First-principles data

HISS+SOC gives a (100)-oriented surface of β-strontium hafnium sulfide (14.1 Å film) a theoretical Eg of 3.01 eV.

HSE03 gives a (10-10)-oriented surface of Ca2PdAl3 in P63/mmc, No. 194 (4.8 Å film) a theoretical Eg of 0.00 eV.

HSE12s gives scheelite-type lithium scandium tetrafluoride a theoretical Eg of 9.60 eV.

HSE06 predicts that a (111)-oriented surface of ordered Mg2Si0.25Sn0.75 in Pm-3m, No. 221 (3.8 Å film) has a theoretical Eg of 0.82 eV.

BEEF-vdW predicts that Ti4Mn4VFe3Al4 in P-43m, No. 215 (remark: doubtful) has a theoretical Eg of 0.00 eV.

r2SCAN+SOC gives a (11-20)-oriented surface of LaPdAuAg in R3m, No. 160 (9.2 Å film) a theoretical Eg of 0.00 eV.

HISS gives a (100)-oriented surface of SrRhGa in P4/nmm, No. 129 (17.4 Å film) a theoretical Eg of 0.00 eV.

HSE06 predicts that Nb3TiC2Ge2 in P3m1 has a theoretical Eg of 0.00 eV.

r²SCAN predicts that the (010) surface of Mg2GeSiN4 in Pmn21 (11.4 Å film) has a theoretical Eg of 2.41 eV.

HSE06 gives Nb2AuC in Cmcm a theoretical Eg of 0.00 eV.

SOGGA predicts that the (11-20) surface of MgSc2Au4In in R-3m (7.0 Å film) has a theoretical Eg of 0.00 eV.

HISS gives a (010)-oriented surface of strontium orthosilicate in Fddd, No. 70 (10.2 Å film) a theoretical Eg of 4.67 eV.

HSE06 predicts that a (11-20)-oriented surface of Cs2PbF6 in P-3m1, No. 164 (9.6 Å film) has a theoretical Eg of 5.61 eV.

HSEsol gives a (0001) film of Mn2Ga2Si (about 10 Å thick (on the ordered crystal's own axes), with In for the outermost Ga) a theoretical Eg of 0.00 eV.

r²SCAN gives a (10-10)-oriented surface of FeCoNi2 in P-3m1, No. 164 (6.4 Å film) a theoretical Eg of 0.00 eV.

r²SCAN gives Mn2CoGe in F-43m, No. 216 a theoretical Eg of 0.00 eV.

GGA-PBEsol gives Cs2AgAuCl2F4 in Fmmm, No. 69 (remark: doubtful: two programs disagree under PBEsol) a theoretical Eg of 0.20 eV.

HSE06 predicts that a (001)-oriented surface of ordered In0.5GaAl0.5Se3 in C2/c, No. 15 (6.5 Å film) has a theoretical Eg of 2.41 eV.

rMS-RPBEl gives NbZnGa in P4/nmm, No. 129 a theoretical Eg of 0.00 eV.

HSE06 gives a (100)-oriented surface of TaNi4Ga in C2/m, No. 12 (6.4 Å film) a theoretical Eg of 0.00 eV.

AM05 predicts that SrAgBi in Pnma has a theoretical Eg of 0.00 eV.

mTASK predicts that a (110)-oriented surface of protactinium tetrachloride in I41/amd, No. 141 (8.8 Å film) (remark: doubtful: so small a gap may close between the k-points) has a theoretical Eg of 0.04 eV.

HSE06 gives a (110)-oriented surface of AuSn4Sb3 in Pmn21, No. 31 (12.0 Å film) a theoretical Eg of 0.45 eV.

r²SCAN gives Ca6SeTeS4 in C2, No. 5 a theoretical Eg of 2.40 eV.

HSE06 gives a (10-11) surface slab of Co2PtNi2 (about 9 Å thick (on the ordered crystal's own axes), with Mn for the outermost Co) a theoretical Eg of 0.00 eV.

HSE06 predicts that the (010) surface of Y6RhZn5 in Cmmm (7.4 Å film) has a theoretical Eg of 0.00 eV.

GGA-PBEsol predicts that antimony oxysulfide in Cmc21, No. 36 has a theoretical Eg of 0.48 eV.

HSE06 predicts that a (010)-oriented surface of TiMo in Pmmn, No. 59 (7.9 Å film) has a theoretical Eg of 0.00 eV.

GGA-PBEsol predicts that Cs3InBr4 in I4/mmm, No. 139 has a theoretical Eg of 2.77 eV.

GGA-PBEsol gives CoIn2 in Fddd, No. 70 a theoretical Eg of 0.00 eV.

r2SCAN+D3(BJ)-ATM predicts that a (100)-oriented surface of LaPdGe2Si in I4mm, No. 107 (6.7 Å film) has a theoretical Eg of 0.00 eV.

HISS gives a (11-20)-oriented surface of ordered Ga0.2Al0.8As0.2Sb0.8 in R3m, No. 160 (8.6 Å film) a theoretical Eg of 1.61 eV.